PET-OMAD-S (machine-learned potential) run on Al4 Ga4 S1 Se1 Te10 [P1, No. 1] finished: volume = 29.4 Å³/atom
GGA-PBEsol run on As2 Bi1 S4 [P1, No. 1], Te_As (site 4 of 4), site fraction 1/8 finished: total spin magnetic moment of the cell = 1 μ_B, max. atomic spin moment ms = 0.204 μ_B
r²SCAN run on Cu2CdSiS4 [I-42m], (100) surface, 13.5 Å film finished: electron affinity = 5.09 eV
r²SCAN run on Nb2VO6 [C2/m] finished: max. atomic spin moment ms = 2.579 μ_B
r²SCAN run on Al2 B1 Rh6 [Fm-3m, No. 225], (111) face, 18.0 Å thick film finished: work function φ = 4.88 eV
r2SCAN+SOC run on Al7 Au1 Sr2 [P4mm, No. 99], V_Al^{0} (site 4 of 5), 40 atoms per supercell, pure elements as reference (remark: doubtful: it includes the strain energy of another functional's geometry) finished: E_f = 1.71 eV
SevenNet-l3i5 (machine-learned potential) run on In2Ir2O7 [Fd-3m] finished: bulk modulus B0 = 179 GPa
r2SCAN+rVV10 run on N1 Ni2 Si2 Sr1 [I4/mmm, No. 139], V_Ni^{0}, 30 atoms per supercell, pure elements as reference finished: E_f = 2.12 eV
MS1 run on VAu3 [P63/mmc], (10-10) surface, 9.9 Å film (remark: not the ground state) finished: average DOS within approximately ±0.2 eV of the Fermi level = 0.554 states/eV per atom, spin polarization near the Fermi level = 23.14 %, max. atomic spin moment ms = 2.324 μ_B
GGA-PBEsol run on barium bismuth oxyborate [C2/m, No. 12] finished: average electron effective mass = 0.79 m₀
r²SCAN run on Mo1 Ta2 [I4/mmm, No. 139] finished: average DOS within approximately ±0.2 eV of the Fermi level = 0.929 states/eV per atom, avg. Fermi velocity vF = 4.929 10⁵ m/s
rev-vdW-DF2 run on face-centered cubic platinum, Bi_Pt, site fraction 1/27 (remark: doubtful: it includes the strain energy of another functional's geometry) finished: substitutional energy = 0.37 eV
HISS+SOC run on Na2 Pt1 S2 [Immm, No. 71], (010) face, 9.9 Å thick film finished: theoretical Eg = 1.29 eV
r²SCAN run on Nb2 Pd1 S6 [C2/m, No. 12], atomically thin sheet, 1-layer finished: work function φ = 5.73 eV
r2SCAN+rVV10 run on Co1 Ga2 [I4/mmm, No. 139], (100) face, 4.0 Å thick film finished: work function φ = 4.76 eV
CHGNet 0.3.0 (machine-learned potential) run on Ag2 Cr1 O2 [P-3m1, No. 164] finished: volume = 13.8 Å³/atom